First-principles data

ωB97X-D3(BJ) predicts that the exchange reaction AlH(CH3)2(g) + BBr3(g) → AlH(CH3)Br(g) + BBr2CH3(g) has a r(Al–Br) for the bond formed in the first product of 2.26 angstrom, a Mayer bond order of the new Al-Br bond in the first product of 1.15, a Hirshfeld charge q(Al) in the first product of 0.52 e, a r(B–C) for the bond formed in the second product of 1.55 angstrom, a second-product Mayer bond order for the newly created B–C bond of 1.23 and a Hirshfeld (stockholder) charge on the second product's B atom of 0.14 e.